## TaNb3N4O4 (P1)
r2SCAN+D3(BJ)-ATM results
remark: doubtful: it includes the strain energy of another functional's geometry
mixing energy relative to TaNO and NbNO in the P21/c structure: 0.282 meV per atom